First-principles data

DFT (r2SCAN) predicts that triclinic Au₅Ge₃F (space group P1) has a density ρ of 11.96 g/cm³, an energy relative to competing phases of 40 meV per atom, a cohesive energy of the solid of 3.62 eV/atom and a DOS at the Fermi level of 0.16 per eV per atom.